[GGA-PBEsol] Ga2Al4AsSb5 (P3m1, #156) (remark: doubtful: the gap is so narrow that the bands may be inverted): hole conductivity effective mass (directional harmonic mean) = 0.095 m0
[LDA] Zn4Te3Se (Amm2, #38): hole conductivity effective mass (directional harmonic mean) = 0.244 m0
[r²SCAN] CsZnSb (P63/mmc): hole conductivity effective mass (directional harmonic mean) = 0.114 m0
[r²SCAN+D3(BJ)] YHSe2 (Pmn21): hole conductivity effective mass (directional harmonic mean) = 0.542 m0
[PBEsol+D3(BJ)] KHI2 (I4/mcm, #140): hole conductivity effective mass (directional harmonic mean) = 0.661 m0, shear modulus (VRH average) = 7.22 GPa, Hill-averaged Young's modulus = 18.62 GPa, elastic stiffness c11 = 30.61 GPa, elastic stiffness c12 = 14.96 GPa
[SG4] In2GaAlP3Sb (Cm, #8) (remark: doubtful: the gap is so narrow that the bands may be inverted): hole conductivity effective mass (directional harmonic mean) = 0.119 m0
[r²SCAN] scandium indium nitride (ScInN2) (Cmmm, #65) (remark: doubtful): hole conductivity effective mass (directional harmonic mean) = 0.689 m0
[GGA-PBEsol] GaBNP (P3m1, #156), -3.6% biaxial strain in the (0001) plane, other dimensions held: hole conductivity effective mass (directional harmonic mean) = 0.399 m0, strain energy = 45.09 meV per atom, mean in-plane normal stress in the tension-positive convention = -18.36 GPa
[AM05] RbMgSbI6 (P312) (remark: doubtful): hole conductivity effective mass (directional harmonic mean) = 4.444 m0
[r²SCAN+D4] Cs3TeO4F (P-43m, #215) (remark: doubtful): hole conductivity effective mass (directional harmonic mean) = 2.659 m0
[TASK] indium aluminum phosphide (In5AlP6) (P-4m2, #115): hole conductivity effective mass (directional harmonic mean) = 0.262 m0
[optB86b-vdW] radium palladium chloride (RaPdCl6) (R-3m, #166): hole conductivity effective mass (directional harmonic mean) = 1.500 m0